Pt2Si (P-62m) by r2SCAN meta-GGA (remark: metallic, and in good metals electrons carry most of the heat) => B/G 7.15, longitudinal sound velocity 4.03 km/s, transverse speed of sound 1.39 km/s, mean sound velocity v_m 1.58 km/s, Θ_D 192 K, minimal lattice thermal conductivity (k_min) 0.63 W/m-K
orthorhombic Pt3Ni7 (Pmm2, No. 25) by r2SCAN meta-GGA (remark: metallic, and in good metals electrons carry most of the heat) => B/G 2.51, longitudinal sound velocity 5.00 km/s, transverse speed of sound 2.55 km/s, mean sound velocity v_m 2.86 km/s, Θ_D 370 K, minimal lattice thermal conductivity (k_min) 1.1 W/m-K
Cs3(B12H12)Br (R-3m) by r2SCAN meta-GGA => B/G 1.57, longitudinal sound velocity 3.16 km/s, transverse speed of sound 1.85 km/s, mean sound velocity v_m 2.06 km/s, Θ_D 257 K, minimal lattice thermal conductivity (k_min) 0.68 W/m-K
LiGe3P3 (Pmc21) by r2SCAN meta-GGA => B/G 1.61, longitudinal sound velocity 4.37 km/s, transverse speed of sound 2.55 km/s, mean sound velocity v_m 2.83 km/s, Θ_D 306 K, minimal lattice thermal conductivity (k_min) 0.70 W/m-K
tetragonal Pd6FeTe (P4/mmm, No. 123) by r2SCAN meta-GGA (remark: metallic, and in good metals electrons carry most of the heat) => B/G 3.97, longitudinal sound velocity 4.40 km/s, transverse speed of sound 1.91 km/s, mean sound velocity v_m 2.16 km/s, Θ_D 258 K, minimal lattice thermal conductivity (k_min) 0.73 W/m-K
La2MnAgAs2O2 (P-4m2) by r2SCAN meta-GGA (remark: metallic, and in good metals electrons carry most of the heat) => B/G 2.09, longitudinal sound velocity 4.31 km/s, transverse speed of sound 2.33 km/s, mean sound velocity v_m 2.60 km/s, Θ_D 287 K, minimal lattice thermal conductivity (k_min) 0.69 W/m-K
orthorhombic Sn7Gd3 (Cmmm, No. 65) by r2SCAN meta-GGA (remark: metallic, and in good metals electrons carry most of the heat) => B/G 1.78, longitudinal sound velocity 3.63 km/s, transverse speed of sound 2.06 km/s, mean sound velocity v_m 2.29 km/s, Θ_D 229 K, minimal lattice thermal conductivity (k_min) 0.49 W/m-K
monoclinic Pd4SrBa8 (C2/m, No. 12) by r2SCAN meta-GGA (remark: metallic, and in good metals electrons carry most of the heat) => B/G 2.14, longitudinal sound velocity 2.40 km/s, transverse speed of sound 1.29 km/s, mean sound velocity v_m 1.44 km/s, Θ_D 119 K, minimal lattice thermal conductivity (k_min) 0.21 W/m-K